Within PBEsol, RhAl [P4/mmm] is found to have a transverse sound velocity v_t of the polycrystalline aggregate of 3.492 km/s and a Debye temperature (elastic) of 491.9 K.

Within PBEsol, Cd2Mg4OSTe4 [C2, No. 5] is found to have a transverse sound velocity v_t of the polycrystalline aggregate of 1.660 km/s and a Debye temperature (elastic) of 185.2 K.

ordered Cd0.25Zn0.75S0.75Se0.25 [Pmm2, No. 25] was studied in PBEsol, where its transverse sound velocity v_t of the polycrystalline aggregate equals 2.402 km/s and its Debye temperature (elastic) equals 289.1 K.

Within MACE-MPA-0 (machine-learned potential), Co2FeGe4MnSc2 [C222, No. 21] (remark: not the ground state) is found to have a transverse sound velocity v_t of the polycrystalline aggregate of 2.739 km/s and a Debye temperature (elastic) of 369.1 K.

Ge3Ni2PdTi3 [Amm2, No. 38] was studied in PET-OMat-S (machine-learned potential), where its transverse sound velocity v_t of the polycrystalline aggregate equals 3.017 km/s and its Debye temperature (elastic) equals 410.8 K.

Within PBEsol, CsMgNaSe2 [I-4m2, No. 119] is found to have a transverse sound velocity v_t of the polycrystalline aggregate of 1.743 km/s and a Debye temperature (elastic) of 186.3 K.

ordered In0.5Al0.5P0.25Sb0.75 [Pmm2, No. 25] was studied in PBEsol, where its transverse sound velocity v_t of the polycrystalline aggregate equals 2.347 km/s and its Debye temperature (elastic) equals 252.7 K.

Br3Cl2ILi6 [P1, No. 1] was studied in PBEsol, where its transverse sound velocity v_t of the polycrystalline aggregate equals 1.546 km/s and its Debye temperature (elastic) equals 179.5 K.

In2SSeTe [Cc, No. 9] was studied in PBEsol, where its transverse sound velocity v_t of the polycrystalline aggregate equals 1.390 km/s and its Debye temperature (elastic) equals 141.6 K.

MoRh2 [Immm, No. 71] was studied in HSE06, where its transverse sound velocity v_t of the polycrystalline aggregate equals 3.414 km/s and its Debye temperature (elastic) equals 470.9 K.

ordered Cd0.5Hg0.25Zn0.25Te [Pm, No. 6] was studied in LDA, where its transverse sound velocity v_t of the polycrystalline aggregate equals 1.617 km/s and its Debye temperature (elastic) equals 170.3 K.

V4CrFe3 [C2] was studied in PBEsol, where its transverse sound velocity v_t of the polycrystalline aggregate equals 3.699 km/s and its Debye temperature (elastic) equals 546.7 K.

B2ReV [Amm2, No. 38] was studied in PBEsol, where its transverse sound velocity v_t of the polycrystalline aggregate equals 4.320 km/s and its Debye temperature (elastic) equals 677.9 K.

Within PBEsol, Cu2GeMgSeTe3 [Cm, No. 8] is found to have a transverse sound velocity v_t of the polycrystalline aggregate of 1.940 km/s and a Debye temperature (elastic) of 217.7 K.

Within HSE06, AlIn5P6 [P-31m] is found to have a transverse sound velocity v_t of the polycrystalline aggregate of 2.119 km/s and a Debye temperature (elastic) of 261.9 K.

Within MACE-MPA-0 (machine-learned potential), Ga3In2P3SeTe2 [Pmm2, No. 25] is found to have a transverse sound velocity v_t of the polycrystalline aggregate of 2.020 km/s and a Debye temperature (elastic) of 225.6 K.